First-principles data

With DFT (PBEsol), we obtain for the (11$\bar{2}$0) face of ScInN$_{2}$ (space group R$\bar{3}$m, rhombohedral) (8.1 Å thick film) an IP of 3.99 eV.
Calculations on Fe6Co4NiPd (space group I4/mmm) with LDA (VWN) yield a magnetic moment per atom of 1.99 μB/atom.